| compound | space group | functional | work function φ [eV] | experiment |
|---|---|---|---|---|
| AlB2-type ZrB2(11-20) slab | P6/mmm | DFT (PBE) | 4.0 | ZrB2 (P6/mmm): work function = 3.74 eV (298 K) |
| YSbS(101) slab | I4/mmm | r2SCAN+rVV10 | 4.8 | - |